Calculated properties

ωB97X-D3(BJ) predicts that the product complex of the gas-phase ligand exchange Hf(N(CH3)2)4 + Al(CH3)3 → Hf(N(CH3)2)3(CH3) + Al(N(CH3)2)(CH3)2 (in the singlet electronic state) has a r(Al–N) for the bond made in the reaction of 1.93 Å and a Mayer bond index of the Al-N bond that the reaction creates of 0.62.